DFT-r2SCAN predicts that a Zn atom (bonded to 4 O; 3.23 Å from the defect) at an O vacancy holding one H (charge -1; as H on metal; the missing O was bonded to 3 In; nearest metals In at 1.6 Å, In at 2.1 Å, In at 2.2 Å, Ga at 2.9 Å and Ga at 3.5 Å) in melt-quenched amorphous InGaZnO4 (quench rate 3 K/ps) (remark: not checked against measurements; a learned potential made the glass; metals trap two of the electrons, and in HSE06 such forms are almost never as stable as charge +1; without the cell's charged background, about 0.2 eV higher per unit of positive charge; with the core hole its sign may differ) has a Zn 1s BE shift (initial state only) vs. mean Zn BE of the defect-free film of 0.50 eV and a defect-induced initial-state shift in the Zn 1s binding energy of the same atom of 0.14 eV.